Calculated properties

| Formula | Space group | Method | Mean atomic volume [Å³/atom] |
|---|---|---|---|
| Ru2CeAs2 | #139 | OFR2 | 18 |
| W4Nb2C3N3 | #156 | PET-OMat-S (machine-learned potential) | 11 |
| Ga2Cd2O5 | #160 | PBEsol | 13 |
| HfGeSi2O8 | #119 | vdW-DF2 | 11 |